Calculated properties

At the r²SCAN on HSE06 geometries level, the Si-vacancy pair (Si(B)–V(B)) in c-BN (charge +1, spin 3/2, about Cs symmetry, nucleus: B with 4 N at 1.53 to 1.58 Å, 1.53 Å from the atom with the most spin) shows a quadrupole coupling eQVzz/h of ¹¹B of 0.29 MHz and a net spin on the atom (in its Voronoi cell) of -0.006 electrons.